Simulation summary

DFT-r2SCAN run on WNi2RhPt in P21/m finished: interband ε2 (3 eV) = 28, interband ε2 (5 eV) = 9.1
DFT-r2SCAN run on La8NiIr3Au4 intermetallic in R-3m finished: absorption of a small sphere in water (400 to 700 nm) = 19 μm²/μm³, absorption of a small sphere in water (700 to 1350 nm) = 4.7 μm²/μm³
DFT-r2SCAN run on Zr2InSb2 (zirconium indium antimonide) in P4/mbm finished: states at Fermi level with spin-orbit coupling = 0.52 per eV per atom
DFT-r2SCAN run on MnPd4Bi intermetallic in C2/m finished: magnetic moment = 0.00 μB/atom